Calculated properties

1. Sr3Nb4O12 (space group Im-3, No. 204): r²SCAN lattice constant a 7.994 Å
2. Mn5Si3-type Zr5Si3: PBEsol density of states within about 0.4 eV of the Fermi level 0.522 states/eV per atom
3. LaBiO4 (space group P21/c): PBEsol formation energy -2.05 eV/atom
4. HfRh6Al5 (space group Cmmm, No. 65), (010) face, film thickness 6.3 Å: r²SCAN surface energy 2.03 J/m2
5. ZnCuCr4Se8 (space group F-43m, No. 216): LDA magnetic moment 0.78 μB/atom
6. Mg2Sc2Pt3 (space group R-3m, No. 166), neutral Pt_Sc, 49 atoms per supercell: HSE12s density of states within about 0.4 eV of the Fermi level 0.393 states/eV per atom
7. A15 Nb3Bi, Pb_Bi, substituted fraction x = 1/8: r²SCAN lattice constant a 5.352 Å, mean distance from the doped site to its 12 nearest neighbours 2.994 Å, change in volume per atom 0.023 %
8. Ti3RhCo4Ir4 (space group P2/m, No. 10): PBEsol+SOC density of states within about 0.4 eV of the Fermi level 1.114 states/eV per atom, largest spin moment on one atom 0.606 μB, largest orbital moment on one atom, in size 0.041 μB
9. GeBiSbTe4 (space group Pm, No. 6), nanosheet, 1 monolayer: GW (G₀W₀@r²SCAN) calculated band gap 0.84 eV [observed: bulk GeBiSbTe4 (trigonal, R-3m): band gap = 0.2 eV]
10. monoclinic strontium orthosilicate, K_Sr (8-fold site), substituted fraction x = 1/8: r²SCAN substitution energy 5.05 eV
11. Ti2WAl (space group Fm-3m), neutral W vacancy, 32-atom cell: r²SCAN (remark: doubtful: the average over energy may be far from the value at the Fermi level itself, and can even change the other way) density of states within about 0.4 eV of the Fermi level 0.661 states/eV per atom
12. MoVS4 (space group Cm), sheet, 2 layers: LDA density of states within about 0.2 eV of the Fermi level 0.536 states/eV per atom
13. Sr3In2Sn2 (space group Immm, No. 71): PBEsol bulk modulus 36 GPa
14. Cs2AuCuSe2 (space group C2/m, No. 12), (010) face, film thickness 10.8 Å: PET-OMAD-S (machine-learned potential) surface energy 0.22 J/m2
15. TiVInC (space group P-3m1), Sn substituting for In, 1 in 8: HSE06 density of states within about 0.4 eV of the Fermi level 0.389 states/eV per atom
16. Pt4Pd3 (space group Immm), (100) surface, 4.1 Å film: PBEsol density of states within about 0.2 eV of the Fermi level 2.640 states/eV per atom
17. Si2PN (space group P2/m, No. 10): HSE06 density 2.582 g/cm³, mean distance to the nearest neighbour 1.870 Å, mean distance from N to its 3 nearest neighbours 1.799 Å, mean distance from P to its 3 nearest neighbours 2.176 Å
18. ZnInAsSe (space group R3m, No. 160), Ga_Zn, substituted fraction x = 1/7: LDA calculated gap between filled and empty levels 0.000 eV
19. Mg5La6Ag (space group Cmmm): HSE12s density of states within about 0.4 eV of the Fermi level 0.895 states/eV per atom
20. La2Pd7PtAl6 (space group Pm, No. 6): PBEsol density of states within about 0.4 eV of the Fermi level 0.481 states/eV per atom, energy of mixing from LaPt4Al3 and LaPd4Al3 in the R-3m structure 8.377 meV/atom
21. Sc3Ir2Ni (space group P4/mmm, No. 123), (101) face, film thickness 6.0 Å: vdW-DF-cx work function 2.86 eV
22. Mg2Pb2SnS5 (space group R-3m, No. 166), (11-20) face, film thickness 7.9 Å: PBEsol surface energy 0.37 J/m2
23. Sc4PtNi2Au (space group R-3m, No. 166), (11-20) face, film thickness 11.4 Å: r²SCAN+rVV10 work function 3.64 eV
24. ZrPtSi (space group P63mc, No. 186), Ni_Pt, substituted fraction x = 1/12: PET-OMat-S (machine-learned potential) substitution energy 0.64 eV